{"compound": "Br6CsSbSn", "space_group": "P312", "method": "HSE06", "computed band-gap energy [eV]": 3.23}